Computed values

Within r²SCAN, a boron interstitial defect in titanium aluminum nitride Ti2AlN in P63/mmc, No. 194 (B2H6 and H2 partial pressures of 1 bar each, compound formation neglected) (remark: not checked against measurements) is found to have a log₁₀ ceq (dissolved B atoms per host atom, T = 100 °C) of -4.7.